Simulation summary

## NaCaCoH6 (F-43m), on the lattice of NaSrCoH6
HSE06 hybrid DFT results
calculated smallest valence-to-conduction band gap at the same k-point: 4.420 eV

## URuGa₅ (P4/mmm, no. 123), uniaxial strain ∥ [001]: +2.4%
r2SCAN meta-GGA results
magnetic moment: 0.00 Bohr magnetons per atom

## Ta₂Nb₄FeIr (Pm, no. 6)
MACE-MPA-0 (machine-learned potential) results
bulk modulus: 207 GPa

## MnP-type SnPd
PET-OMat-S (machine-learned potential) results
bulk modulus: 93 GPa